Simulation summary

crystal, space group, system, theory, remark, result
gas-phase dissociation MoCpH(CO)2 → MoH(CO)2 + Cp, -, -, PBE0-D3(BJ)//ωB97X-D3(BJ), not checked against measurements; a ground state's spin is unsure, dissociation energy at 0 K 4.24 eV
Al2Sc, Fd-3m, interstitial O, LAK + defect scattering theory, not checked against measurements, dρ_0/dc (c → 0) 24.7 μΩ cm per at.%
amorphous In-Ga oxide (In:Ga = 3:1), -, "Ga atom (bonded to 5 O; 2.91 Å from the defect) at interstitial H (charge +1; as a hydroxyl; nearest metals In at 2.6 Å, In at 2.7 Å, In at 2.8 Å, Ga at 2.9 Å and In at 3.5 Å)", DFT (r2SCAN), "not checked against measurements; a learned potential made the glass; without the cell's charged background, about 0.2 eV higher per unit of positive charge; with the core hole its sign may differ", "ΔEB(Ga 1s, initial state) with respect to the pristine-film Ga average 0.10 eV; initial-state chemical shift of the Ga 1s XPS binding energy from the same atom's defect-free value 0.07 eV"
Cl-covered Si(001)-2×1 with rebonded SB steps, -, "reaction SiH4(g) + Cl* → H* + SiH3Cl(g) (exchange with a surface group; the two bonds swap partners) at a surface Si atom that is rebonded to a step, 4.73 nm² cell", rev-vdW-DF2//r2SCAN+rVV10, not checked against measurements, reactant adsorption energy (negative if bound) -0.24 eV; reaction energy from separated reactants to separated products 0.02 eV; reaction energy excluding product desorption (separated reactants to adsorbed products) -0.02 eV; energy required to desorb the gaseous product 0.04 eV
α-cristobalite SiO₂(101) terminated by 4.9 non-geminal single silanol groups per nm², -, "reaction O-HfI3* + H2O + H2O → O-HfI2(OH)* + HI + H2O (co-reactant's ligand exchange; following O-H* + HfI4 → O-HfI3* + HI; the grafted Hf is bonded to one O and one OH of the surface), 1.63 nm² supercell", RPBE//r2SCAN+rVV10, r2SCAN+rVV10 missed its lab check on barriers; the saddle covers only part of the step; the saddle may be that of another motion, Ea (relative to the adsorbed state) 0.72 eV; transition-state energy relative to the separated reactants -0.01 eV; effective energy barrier including the desorption step (largest climb from any state to any later state) 0.72 eV
amorphous In-Ga-Zn oxide (In:Ga:Zn = 3:1:1), -, "O atom (bonded to 4 In at 2.06 to 2.51 Å), defect-free, quenched sample 3", DFT (r2SCAN), such values missed their lab check; a learned potential made the glass, oxygen-17 quadrupolar coupling C_Q 2.70 MHz; quadrupolar asymmetry parameter ηQ 0.32
aqueous species Pb(C₃H₄N₂)(OH)(H₂O)₂⁺, -, "seesaw, singlet, ligand bound by 1 ring N, protonated at ring N; ligand, in any protonation state: imidazole", ωB97M-V/SMD//B3LYP-D4 with no outer waters, -, ε_HOMO -9.290 eV; orbital energy of the possibly diffuse LUMO 0.725 eV; solvation free energy (continuum model) -316.5 kJ mol⁻¹; total dipole moment (COM origin) 13.03 D
gas-phase dissociation n-C3F7I → n-C3F7 + I, -, parent molecule: heptafluoro-1-iodopropane, B2GP-PLYP-D3(BJ)//ωB97X-D3(BJ), not checked against measurements, dissociation energy at 0 K 2.10 eV
hydrogen adatom on free-standing single-layer 1T-PtS₂, -, -, r2SCAN+rVV10, not checked against measurements, binding energy of the free neutral atom to the sheet (positive if bound) 1.55 eV
polar o-HfO₂ with 6.25% of the cations replaced by Ce, -, "film orientation (111), biaxial strain 0%, one Hf₃₀Ce₂O₆₄ SQS, switching path: uniform, via Pbcm, oxygen through the cation planes", DFT (PBEsol), the same calculation in r2SCAN+rVV10 missed its lab check; real films switch at far lower fields, "Ec,int from the path's maximum slope, forward direction 17.9 MV/cm; backward intrinsic coercive field (maximum-slope estimate from the switching path) 18.0 MV/cm"
SiCl₃I* on Si-terminated CoSi₂(111), -, -, r2SCAN+rVV10//rev-vdW-DF2, the same calculation in rev-vdW-DF2 missed its lab check, "adsorption energy, with more negative values meaning stronger binding -0.50 eV; ΔEf [HCl(g)/SiH₄(g)/HI(g)/H₂(g) reference] -3.64 eV"
polar o-phase (Pca21) HfO₂ (110) film with 8 layers of metal ions and vacuum on both sides, -, "peroxide-type oxygen adsorption on both sides, 1 O per side per 36 Å² cell, polar c-axis", r2SCAN+rVV10, not checked against measurements, interlayer spacing between cation layers 7 and 8 (numbered from the surface with the higher vacuum level) 1.326 Å